Simulation summary

Task: estimate the r2SCAN result for Tl3Ga3S3Te2Se (space group P31m, No. 157) (remark: doubtful: it includes the strain energy of another functional's geometry).
Answer: formation energy -0.32 eV per atom

Task: estimate the PBEsol result for In6PAs4Sb (space group P3m1, No. 156).
Answer: elastic constant C44 20.76 GPa, Poisson's ratio (Hill average) 0.303, Vickers hardness (empirical estimate) 3.708 GPa, longitudinal speed of sound in a polycrystal 3.974 km/s, transverse speed of sound in a polycrystal 2.113 km/s and elastic Debye temperature 229.6 K